Simulation summary

formula	case	functional	remark	result
reaction Rh(CH2CHCHCH2)(Cp)* + H* → Rh(CH2CHCHCH2)* + CpH* on Rh(111)	-	RPBE//rev-vdW-DF2	the saddle is only one stage's, and another may be higher; a lower path, on which other bonds change too, may exist; DFT didn't follow the whole path	activation energy E_a (reference: reactants adsorbed separately) 1.46 eV
reaction SiCH3* + H* → CH4* + Si* on Ir(111)	-	RPBE//rev-vdW-DF2	-	activation energy E_a (reference: reactants adsorbed separately) 2.20 eV
the reaction Ru(tmm)(CO)3* + O* → Ru(CH2C(CH)CH2)(CO)3* + OH* on Ru(10-15)	tmm: trimethylenemethane	RPBE//rev-vdW-DF2	a lower path, on which other bonds change too, may exist; only an estimate, as no saddle converged	activation energy E_a (reference: reactants adsorbed separately) 1.97 eV
BH3* + Br* → BH2* + HBr* on Mo(110) (6.2 Br/nm² precoverage)	simulation cell of 1.12 nm² in the surface plane	rev-vdW-DF2	this method missed its lab check on clean surfaces' barriers; the barrier may be too high, as the path starts above the reactants' lowest state	activation energy E_a (reference: reactants adsorbed separately) 2.67 eV; E_TS − E(separately adsorbed products) 0.74 eV